Simulation summary

amorphous InGaZnO4 generated with a cooling rate of 270 K/ps, Ga atom (bonded to 4 O at 1.80 to 1.92 Å) (the lower in coupling of 2 such), defect-free quenched configuration #2 by r²SCAN (remark: such values missed their lab check; a learned potential made the glass) → ⁷¹Ga quadrupole coupling C_Q (eQV_zz/h) -21.2 MHz, asymmetry parameter of the nuclear quadrupole interaction 0.76